1. trigonal Zr2Mo3C3Sn2 in P3m1, #156, pressure: 12 GPa: PET-OMAD-S (machine-learned potential) volume 16.3 Å³/atom
2. tetragonal TiNbO4 (titanium niobium oxide) in I-4m2, #119: LDA (remark: doubtful: it includes the strain energy of another functional's geometry) energy relative to the I41/a structure -48.62 meV/atom